* Pb3Cu2SSe4 (space group R3m): r2SCAN meta-GGA density 7.961 g/cc, average nearest-neighbor distance 2.771 Å, length of lattice vector a 4.016 Å, c-axis lattice parameter 49.12 Å, average distance from the Cu site to its 6 nearest neighbors 2.652 Å
* Ti3Cu2In3 (space group P-62m): r2SCAN meta-GGA density 7.384 g/cc, average nearest-neighbor distance 2.707 Å, length of lattice vector a 7.175 Å, c-axis lattice parameter 3.103 Å, average distance from the Cu site to its 11 nearest neighbors 2.775 Å
* LiTaI6 (space group C2/m): HSE06+D3 density 5.125 g/cc, average nearest-neighbor distance 2.751 Å, length of lattice vector a 7.304 Å, lattice constant b 12.64 Å, c-axis lattice parameter 7.263 Å, conventional unit-cell parameter β 113.4 degrees
* Zn7MgSe7Te (space group P3m1): HSE06 hybrid DFT density 4.977 g/cc, average nearest-neighbor distance 2.485 Å, length of lattice vector a 4.086 Å, c-axis lattice parameter 26.82 Å, average distance from the Mg site to its 4 nearest neighbors 2.543 Å
* In4BNAs4 (space group R3m): r2SCAN meta-GGA density 5.720 g/cc, average nearest-neighbor distance 2.339 Å, length of lattice vector a 3.981 Å, c-axis lattice parameter 49.74 Å, mean first-shell distance ⟨R⟩ for the As site 2.490 Å
* VNO2Cl6 (space group Cmmm): HSE06+D3 density 2.278 g/cc, average nearest-neighbor distance 1.904 Å, length of lattice vector a 7.747 Å, lattice constant b 8.830 Å, c-axis lattice parameter 6.598 Å, mean first-shell distance ⟨R⟩ for the Cl site 2.241 Å
* ordered ZnSe0.125Te0.875 (space group R3m): r2SCAN meta-GGA density 5.580 g/cc, average nearest-neighbor distance 2.608 Å, length of lattice vector a 4.287 Å, c-axis lattice parameter 83.88 Å, average distance from the Zn site to its 4 nearest neighbors 2.624 Å
* Sc3Ti5C8 (space group R-3m): r2SCAN meta-GGA density 4.415 g/cc, average nearest-neighbor distance 2.199 Å, length of lattice vector a 6.288 Å, c-axis lattice parameter 15.50 Å, average distance from the C site to its 6 nearest neighbors 2.229 Å
* Au2Cr2O7 (space group C2/m): r2SCAN meta-GGA density 6.174 g/cc, average nearest-neighbor distance 1.757 Å, length of lattice vector a 8.248 Å, lattice constant b 9.084 Å, c-axis lattice parameter 4.647 Å, conventional unit-cell parameter β 109.6 degrees
* CrCoF6 (space group R-3): r2SCAN meta-GGA density 4.027 g/cc, average nearest-neighbor distance 1.881 Å, length of lattice vector a 4.928 Å, c-axis lattice parameter 13.23 Å, average distance from the Co site to its 6 nearest neighbors 1.939 Å
* PdAu2F5 (space group C2/m): DFT (PBEsol) density 7.686 g/cc, average nearest-neighbor distance 2.039 Å, length of lattice vector a 6.592 Å, lattice constant b 10.61 Å, c-axis lattice parameter 4.162 Å, conventional unit-cell parameter β 117.9 degrees
* IrPtGe2Si2 (space group R-3m): r2SCAN meta-GGA density 9.813 g/cc, average nearest-neighbor distance 2.520 Å, length of lattice vector a 4.115 Å, c-axis lattice parameter 20.38 Å, average distance from the Pt site to its 8 nearest neighbors 2.538 Å